First-principles data

Compound; Space group; System; Functional; Result
orthorhombic PtCu4 intermetallic; Immm, orthorhombic; biaxial ε∥ = +2.4%, (001) plane; MACE-MPA-0 (machine-learned potential); "energy relative to the unstrained cell 10.12 meV/atom; mean in-plane stress, positive in tension 5.147 GPa"
orthorhombic TiMo intermetallic; Cmmm, orthorhombic; -; GGA-PBE; formation energy -0.08 eV per atom